Simulation summary

Compound & Case & Functional & Remark & Classical capture barrier from the configuration-coordinate curves (hole capture at charge -2) [eV] \\
\hline
m-HfO$_{2}$ & Al dopant on a Hf site neighboring an Al dopant on a Hf site, μ$_{tot}$(q = -1) = 1 μB, μ$_{tot}$(q = -2) = 0 μB, q = -1 in a metastable atomic configuration & HISS & one charge is never the lowest (negative U); the host also self-traps holes; from an extrapolated curve; such barriers missed their lab check, and real ones can be far lower & 0.02 \\